DFT results

## Au (#225), free-standing (111) slab, 0.95 nm thick,, conduction along [10-1] at 300 K, 4 atomic planes thick
RPBE on rescaled r2SCAN geometries results
remark: not checked against measurements
ballistic conductance per unit width: 11.5 G₀/nm
ballistic conductance per unit cross-sectional area: 0.918 ×10¹⁵ S/m²
specific ballistic conductance (G/A) divided by its bulk value: 1.05
ratio of electrical conductivity to that of the bulk for a common constant relaxation time: 1.03

## TiSi2 (#70), free-standing (111) slab, 1.98 nm thick,, a < b < c, 32 atomic layers thick, both surfaces Si-terminated, cut 0.28 Å above the next Si plane, T = 300 K, transport along [1-10]
DFT (r2SCAN) results
remark: not checked against measurements; partly reconstructed from the ideal cut
ballistic conductance per unit width at E − E_F = -0.2 eV: 12.9 G₀/nm
ballistic conductance per unit width at E − E_F = -0.1 eV: 12.3 G₀/nm
ballistic conductance per unit width at E − E_F = +0.1 eV: 9.89 G₀/nm
ballistic conductance per unit width at E − E_F = +0.2 eV: 8.90 G₀/nm

## MoSi2 (#139), free-standing (110) slab, 1.81 nm thick,, 8 layers of atoms, upper face decorated with ordered nitrogen adatoms (5.6 nm⁻²), J ∥ [1-10], T = 300 K
DFT (r2SCAN) results
remark: not checked against measurements
ballistic conductance per unit width: 5.09 G₀/nm
ballistic conductance per unit cross-sectional area: 0.218 ×10¹⁵ S/m²
specific ballistic conductance (G/A) divided by its bulk value: 1.93
ratio of electrical conductivity to that of the bulk for a common constant relaxation time: 0.874
fraction of the adsorbate-free film's ballistic conductance along the same lattice direction: 0.823

## RuAl (Pm-3m), free-standing 0.78 nm thick (111) film, 9 atomic layers, both faces Al-terminated, 300 K, current along [1-21]
DFT (r2SCAN) results
remark: not checked against measurements
ballistic conductance per unit width at E − E_F = -0.2 eV: 5.77 G₀/nm
ballistic conductance per unit width at E − E_F = -0.1 eV: 6.02 G₀/nm
ballistic conductance per unit width at E − E_F = +0.1 eV: 5.17 G₀/nm
ballistic conductance per unit width at E − E_F = +0.2 eV: 6.27 G₀/nm